We ran r2SCAN-D4//ωB97X-D3(BJ) on the gas-phase dissociative ionization e⁻ + InMe2(iPr-amd) → InMe(iPr-amd)⁺ + CH3 + 2 e⁻ (iPr-amd: N,N'-diisopropylacetamidinato) (remark: not checked against measurements) and found that its thermodynamic threshold (T = 0 K) is 7.88 eV.
When a surface Zn atom (bonded to 3 S, and to O of the adsorbate; 2.2 Å below the adsorbate-free surface's top heavy atom) beside reacted O3 (split into HO2 (with H from the slab, on S) and HOS (with SH from the slab, on Zn)) on zinc-blende ZnS(110), with one H2S for each top Zn, a third of them split into SH and H (coverage 0.82 per nm²) is calculated with r2SCAN ΔSCF on r2SCAN+rVV10 geometries (remark: its lab check passed, but had no case like this; the surface is metastable, as it has a lower form; other products may be lower), the ΔBE(Zn 2p3/2) vs. the substrate peak is 0.38 eV, the initial-state contribution to the Zn 2p3/2 core-level shift relative to the substrate peak is 0.09 eV and the final-state term of ΔE_B(Zn 2p3/2) relative to the substrate peak is 0.29 eV.
We ran r2SCAN ΔSCF on r2SCAN+rVV10 geometries on a W atom (bonded to 6 Cl, and to Ir of the surface) of intact adsorbed WCl6 on bare Ir(111) (coverage 0.98 per nm²) (remark: its lab check passed, but had no case like this; its calibration, in a metal, may not carry over; at best metastable, as a reacted form is lower; less sure for a transition metal in a compound) and found that its W 4f7/2 core-level binding energy (CLBE, Fermi-level reference, aligned to one measured peak) is 33.15 eV.
When rutile-structured TiO2 with 1 erbium substituted for titanium and 1 interstitially incorporated hydrogen per 16 formula units (lowest arrangement found, stress-free, space group P1) is calculated with PBEsol (remark: not checked against measurements; the rutile cell can't hold a distortion that may lower it), the softest optical mode frequency at Γ (49 atoms per cell, LO-TO splitting not included) is 39 cm^-1 and the frequency of the hardest optical Γ mode in the 49-atom cell with no LO-TO correction is 3251 cm^-1.
When the reaction Zr* + 4 F* + 4 Hhfac(g) → Zr vacancy + Zr(hfac)4(g) + 4 HF(g) at a top Zr atom (originally bonded to 6 F) on amorphous ZrF4 (a-ZrF4) (1.39 nm² cell) is calculated with rev-vdW-DF2//r2SCAN+rVV10 (remark: r2SCAN+rVV10 missed its lab check on which materials etch; one site of one small amorphous model), the total reaction energy per atom removed is 2.19 eV.
When interstitial Br (Br_{i}) diffusion in anatase titanium(IV) oxide (path: the lowest for long-range travel within one plane, charge -1) is calculated with PBEsol (remark: not checked against measurements), the lowest eigenvalue of the saddle-point elastic dipole tensor relative to the orientation-averaged ground state (positive for lattice expansion) is -11.0 eV, the intermediate principal value of the saddle-point elastic dipole tensor relative to the orientation-averaged ground state (positive = expansive) is -3.9 eV and the max. principal value of the migration dipole tensor, transition state minus orientational average of the ground state (> 0 for expansion) is 3.3 eV.
We ran r2SCAN+rVV10 on the reaction O-H* + SiMeCl3 → O-SiMeCl2* + HCl (first ligand exchange) on hydroxylated m-HfO2(-111) slab carrying 2.3 terminal OH and 2.3 bridging OH groups per square nanometre (1.31 nm² cell) and found that its slab HOMO energy vs. vacuum before reaction is -7.02 eV, its energy of the slab's lowest unoccupied state relative to the vacuum level before reaction is -2.18 eV, its highest occupied orbital energy E_HOMO of the reacted slab (vacuum level at zero, any gaseous product desorbed) is -7.09 eV and its E_LUMO of the reacted slab vs. vacuum (any gas-phase product removed) is -2.28 eV.
We ran r2SCAN+rVV10 on an O vacancy near the interface of an amorphous Al2O3 layer on a WSe2 monolayer (1.7 Å into the amorphous Al2O3 from interface 1, at a site bonded to 3 Al) (remark: one site in one model; a metastable level in HSE06; not converged with the cell's size; a lower structure may be missing; the same calculation in HSE06 missed its lab check) and found that its E(+2/+1) − E_v, 1L-WSe2 is 0.01 eV.
We ran r2SCAN+rVV10//rev-vdW-DF2 on the reaction Al(N(CH3)2)3* + Ni(tmeda)Cl2* → Al(N(CH3)2)3Cl* + Ni(tmeda)Cl* on Al-terminated NiAl(100) (tmeda: tetramethylethylenediamine) (remark: the same calculation in rev-vdW-DF2 missed its lab check; a much lower path may exist) and found that its ΔE‡ from the separately adsorbed reactants is 2.50 eV.
We ran r2SCAN+rVV10 on the reaction HF(g) → HF(surface, split or whole) on restructured a-SiO2 terminated by free OH after adsorption of 2.8 HF molecules per nm² (1.45 nm² cell) (remark: not checked against measurements; a rebuilt layer, which a real surface needn't reach; its edge-sharing tetrahedra may be unusually reactive; one patch of a glass that a learned potential made) and found that its mean differential reaction energy over the coverage step from 1.4 per nm² to this coverage is -1.19 eV.
We ran HSE06 on the N–Cu complex (N_{O}–Cu_{i}) in α-aluminium oxide (charge -1, spin 1/2, about C1 symmetry, nucleus: Al with 5 O at 1.79 to 2.08 Å and 1 Cu at 2.12 Å, with the most spin) (remark: this charge is never the stable one) and found that its ²⁷Al nuclear quadrupole coupling constant (NQCC) is -19.8 MHz, its asymmetry parameter η is 0.04, its N↑ − N↓ in the atom's Voronoi cell is 0.257 electrons, its net s-electron spin within the atom's projector augmented-wave sphere is 0.116 electrons, its PAW-sphere p spin population of the atom is 0.073 electrons and its d-orbital spin population in the atom's PAW sphere is 0.011 electrons.
We ran r2SCAN on an O atom (bonded to 3 Ga; 3.67 Å from the defect) at interstitial H (charge +1; as a hydroxyl; nearest metals In at 2.4 Å, In at 2.4 Å, In at 3.0 Å, Ga at 3.1 Å and Ga at 3.1 Å) in a-In-Ga-O (cation ratio In:Ga = 2:1) (remark: not checked against measurements; a learned potential made the glass; without the cell's charged background, about 0.2 eV higher per unit of positive charge; with the core hole its sign may differ) and found that its initial-state O 1s core-level shift (CLS) from the mean O binding energy in the defect-free film is 0.41 eV and its initial-state contribution to the O 1s binding energy shift, referenced to the same atom with no defect present is -0.01 eV.